DFT results

barium strontium copper silicide (BaSrCuSi) (Pmmn)
functional: r2SCAN meta-GGA
cell volume per atom: 29.2 A^3/atom

Sm2PaPO4 (R-3m)
functional: r2SCAN meta-GGA
decomposition energy ΔE$_{d}$ (compound minus competing phases): 30 meV/atom